Formula  Space group  System  Theory  Remark  Pair interaction energy E_int (negative values indicate attraction) [eV]
Bi2CN17  P1  far configuration  LDA  doubtful: it includes the strain energy of another functional's geometry  -0.020